DFT-HSE06 predicts that Cs2TaBrCl3I2 [Fmm2] has an enthalpy of mixing ΔH_mix from the I4/mmm end members Cs2TaCl4I2 and Cs2TaBr4I2 of -11.25 meV/atom.